r2SCAN+U predicts that HgIn2NpCl6 (R3) has an average partial charge on mercury by Bader partitioning of 0.02 e, an average partial charge on indium by Bader partitioning of 0.83 e, an average partial charge on neptunium by Bader partitioning of 2.34 e and an average partial charge on chlorine by Bader partitioning of -0.67 e.
r2SCAN meta-GGA predicts that CaPd$_{2}$ (No. 194) has an average partial charge on calcium by Bader partitioning of 1.37 e and an average partial charge on palladium by Bader partitioning of -0.69 e.
r2SCAN+U gives Sr2FeZrO6 (P4/mmm) an average partial charge on strontium by Bader partitioning of 1.64 e, an average partial charge on iron by Bader partitioning of 1.96 e, an average partial charge on zirconium by Bader partitioning of 2.65 e and an average partial charge on oxygen by Bader partitioning of -1.31 e.
r2SCAN meta-GGA gives Sc$_{2}$MnIr$_{3}$Si$_{4}$ (No. 115) an average partial charge on scandium by Bader partitioning of 1.68 e, an average partial charge on manganese by Bader partitioning of 0.51 e, an average partial charge on iridium by Bader partitioning of -2.49 e and an average partial charge on silicon by Bader partitioning of 0.90 e.
r2SCAN+U predicts that ZnWF6 (R-3) has an average partial charge on zinc by Bader partitioning of 1.57 e, an average partial charge on tungsten by Bader partitioning of 2.78 e and an average partial charge on fluorine by Bader partitioning of -0.73 e.
r2SCAN meta-GGA predicts that kappa-Ga2O3 (Pna21) has an average partial charge on gallium by Bader partitioning of 2.00 e and an average partial charge on oxygen by Bader partitioning of -1.33 e.
r2SCAN meta-GGA predicts that Hf$_{2}$Rh$_{3}$In$_{2}$ (No. 166) has an average partial charge on hafnium by Bader partitioning of 1.69 e, an average partial charge on rhodium by Bader partitioning of -1.31 e and an average partial charge on indium by Bader partitioning of 0.28 e.
r2SCAN meta-GGA gives CaCePa$_{2}$O$_{8}$ (No. 119) an average partial charge on calcium by Bader partitioning of 1.61 e, an average partial charge on cerium by Bader partitioning of 2.40 e, an average partial charge on protactinium by Bader partitioning of 2.98 e and an average partial charge on oxygen by Bader partitioning of -1.25 e.
r2SCAN+U+rVV10 predicts that Rb2GaTiBr6 (P21/c) has an average partial charge on rubidium by Bader partitioning of 0.86 e, an average partial charge on gallium by Bader partitioning of 0.71 e, an average partial charge on titanium by Bader partitioning of 1.80 e and an average partial charge on bromine by Bader partitioning of -0.70 e.
r2SCAN meta-GGA predicts that BaCeZn$_{2}$Si$_{2}$ (No. 164) has an average partial charge on barium by Bader partitioning of 1.22 e, an average partial charge on cerium by Bader partitioning of 1.48 e, an average partial charge on zinc by Bader partitioning of -0.29 e and an average partial charge on silicon by Bader partitioning of -1.07 e.
r2SCAN meta-GGA predicts that YMgAu$_{4}$ (No. 12) has an average partial charge on yttrium by Bader partitioning of 1.82 e, an average partial charge on magnesium by Bader partitioning of 1.64 e and an average partial charge on gold by Bader partitioning of -0.86 e.
r2SCAN+rVV10 predicts that C$_{6}$H$_{11}$N$_{3}$O$_{3}$ (No. 4) has an average partial charge on carbon by Bader partitioning of 0.79 e, an average partial charge on hydrogen by Bader partitioning of 0.20 e, an average partial charge on oxygen by Bader partitioning of -1.26 e and an average partial charge on nitrogen by Bader partitioning of -1.05 e.